DFT results

At the BEEF-vdW on rescaled rev-vdW-DF2 geometries level, one Ga atom filling a single Ni vacancy 0.7 Å beneath the Si-terminated (111) facet of NiSi$_2$ (relaxed Ga position: off-site) (remark: the same calculation in rev-vdW-DF2 missed its lab check on pure metals) shows an E$_f$(Ga_Ni) vs. GaH$_3$(g) − 3/2 H$_2$(g) and FM solid Ni of 0.39 eV and an energy of the impurity at this site relative to the same kind of site 3.8 Å deep (negative means more stable here) of -1.49 eV.
At the LDA on PBEsol geometries level, randomly placed H atoms on N sites in TiN (Fm-3m) (5.8 per 100 lattice sites, or 12% of the N sites) shows a g(E$_F$), electronic density of states per atom at the Fermi level of 0.40 states/(eV atom).
According to LAK on r2SCAN geometries, a Zn atom (neighbours O at 1.91, 1.99, 2.04 and 2.13 Å; nearest metal Ga at 2.91 Å; 2.12 Å from the defect) at an O vacancy (charge +2; the missing O was bonded to 2 In and 2 Zn; nearest metals Zn at 2.1 Å, In at 2.3 Å, In at 2.4 Å, Zn at 2.6 Å and Ga at 3.2 Å) in InGaZnO$_4$ with an amorphous structure (remark: such values missed their lab check; a learned potential made the glass; the sign means little, as η is near 1) has a ⁶⁷Zn NMR quadrupolar coupling parameter C_Q of 25.3 MHz and a quadrupolar asymmetry parameter η$_Q$ of 0.91.
According to r2SCAN, N on O's site next to N on O's site in monoclinic ZrO2 (P21/c) (charge +4, at a 3-fold site of O, C1 symmetry, atom: the other of the defect's two N, with 1 N and 2 Zr as neighbours) has an on-site IFC along the stiffest principal axis (rest of the lattice fixed) of 132.4 eV/Å², an on-site force constant along the intermediate principal axis (all other atoms fixed) of 7.11 eV/Å² and an on-site force constant along the softest direction (all other atoms fixed) of 4.89 eV/Å².